Calculated properties

At the r2SCAN+D3(BJ) level, W3RuO8 (space group Immm, #71) (remark: doubtful: the cell and its end members may not have kept one structure) shows an alloy formation enthalpy from the P42/mnm parent compounds RuO2 and WO2 of -79.99 meV/atom.